Simulation summary

| formula | symmetry | theory | result | observed |
|---|---|---|---|---|
| BiMn₂O₅ | Pbam, #55 | r2SCAN+U and HSE06 | electronic permittivity 6.48; ionic permittivity 19.0; refractive index 2.55; birefringence 0.287; reflectance below the gap 0.190; electronic polarisability 14.4 Å³ per formula unit | - |
| ZrGeO4 | I41/amd | DFT (r2SCAN) | electronic permittivity 4.16; ionic permittivity 10.4; refractive index 2.04; birefringence 0.091; reflectance below the gap 0.117; electronic polarisability 8.66 Å³ per formula unit | - |
| BiTeI | P3m1, #156 | r2SCAN and r2SCAN+rVV10 | electronic permittivity 10.5; ionic permittivity 15.2; refractive index 3.24; birefringence 0.764; reflectance below the gap 0.279; electronic polarisability 20.9 Å³ per formula unit | electronic permittivity = 19 (in the basal plane) |
| La₃VO₅(OH)₃ | P2₁/m, #11 | hybrid DFT (HSE06) | electronic permittivity 3.66; refractive index 1.91; birefringence 0.032; reflectance below the gap 0.098; electronic polarisability 21.1 Å³ per formula unit | - |